DFT results

formula & symmetry & system & functional & remark & highest stable charge [e] & lowest stable charge [e] \\
\hline
Ge$_{4}$S$_{3}$Se & #2 & Ge-site B, an ordered alloy, on the 2i site with 2 S + 1 Se neighbours at a mean 2.47 Å & HSE06 & a lower state may be missing; not checked against measurements & 1 & -1 \\